hybrid DFT (HSE06) run on Sn2NiF6 (space group P-3, no. 147) finished: theoretical monolayer band gap = 4.94 eV
hybrid DFT (HSE06) run on KTaOI4 (space group C2) finished: theoretical monolayer band gap = 1.68 eV
hybrid DFT (HSE06) run on HgBi2O4 (space group C2/m, no. 12) finished: theoretical monolayer band gap = 3.63 eV
hybrid DFT (HSE06) run on VIrSe4 (space group Cm, no. 8) finished: theoretical monolayer band gap = 1.02 eV